Simulation summary

AlAuGa2La [Imm2, no. 44]
functional: r²SCAN
formation enthalpy: -0.75 eV per atom

AlCoNbRu [F-43m, no. 216]
functional: optB88-vdW
remark: doubtful: it includes the strain energy of another functional's geometry
formation enthalpy: -0.47 eV per atom

MoNNb [P4/nmm, no. 129]
functional: r²SCAN
formation enthalpy: -0.93 eV per atom

CoFeMgNb [P4/nmm, no. 129], (1,1) superlattice
functional: MACE-MPA-0 (machine-learned potential)
formation enthalpy: -0.03 eV per atom

NbPtSi [Pnma]
functional: PET-OMat-S (machine-learned potential)
formation enthalpy: -0.83 eV per atom

CoHfNiZr [Amm2, no. 38]
functional: HSE
remark: doubtful: it includes the strain energy of another functional's geometry
formation enthalpy: -0.27 eV per atom

CoIrZr4 [I422, no. 97]
functional: optB88-vdW
remark: doubtful: it includes the strain energy of another functional's geometry
formation enthalpy: -0.51 eV per atom

ordered Cs0.5Rb1.5PtSb2 [Amm2, no. 38]
functional: PET-OMat-S (machine-learned potential)
formation enthalpy: -0.44 eV per atom

ScHfRuCo [P4mm]
functional: r²SCAN
formation enthalpy: -0.61 eV per atom

TaNbNi3 [P21/m], 2 + 2 superlattice
functional: LDA
remark: doubtful: it includes the strain energy of another functional's geometry
formation enthalpy: -0.26 eV per atom

ordered Mg0.5Cd0.5At2 [I-4, no. 82], (3,3) superlattice
functional: HSE
formation enthalpy: -1.12 eV per atom

VPd2 [Immm]
functional: vdW-DF-cx
remark: doubtful: it includes the strain energy of another functional's geometry
formation enthalpy: -0.30 eV per atom

Zr2Rh [I4/mmm]
functional: r²SCAN
formation enthalpy: -0.61 eV per atom

GaHf2Ni2Pd2Zn [P-4m2, no. 115], (2,2) superlattice
functional: r²SCAN
formation enthalpy: -0.58 eV per atom

HLaO [F-43m, no. 216]
functional: r²SCAN
formation enthalpy: -2.45 eV per atom

TaTiSi2 [P21/m], 4 + 4 superlattice
functional: r²SCAN
formation enthalpy: -0.62 eV per atom